Q: What does r2SCAN0 give for SrCuAgTe2 (I-4m2, tetragonal) (remark: doubtful: it includes the strain energy of another functional's geometry)?
A: The mixing energy relative to SrAg2Te2 and SrCu2Te2 in the I4/mmm structure is 32.28 meV/atom.

Q: What does r2SCAN0 give for Sr2CuAg3Te4 (C222, orthorhombic) (remark: doubtful: it includes the strain energy of another functional's geometry)?
A: The mixing energy relative to SrAg2Te2 and SrCu2Te2 in the I4/mmm structure is 15.50 meV/atom.